Computed values

HISS+SOC predicts that the (100) surface of La5P4As (space group Immm) (8.5 Å film) has a calculated lowest direct band-gap energy E_dir of 0.794 eV.

LDA predicts that neutral antisite Te on the Zn sublattice (site 2 of 5) in S₃Te₂Zn₅ (space group Cm) (pure-element reservoirs, 30-atom supercell) (remark: doubtful: it includes the strain energy of another functional's geometry) has a formation energy E_f of 2.66 eV.

PBEsol predicts that Cu-site Ag in AsCuKNa (space group P2₁/m) (1 of 8 replaced) has a ΔE_sub of -0.10 eV.

PET-OMat-S (machine-learned potential) gives Ni-site Au in MnNi₂Zn (space group Fm3̄m) (1 of 16 replaced) a ΔE_sub of 0.55 eV.